formula & symmetry & functional & average distance from the W site to its 6 nearest neighbors [angstrom] \\
\hline
HfWSeTe3 & Pm & r2SCAN+rVV10 & 2.733 \\
monoclinic W₂VS₃Se₃ & Cm & rev-vdW-DF2 & 2.493 \\
monoclinic WSnSSe₃ & Cm & r2SCAN+rVV10 & 2.515 \\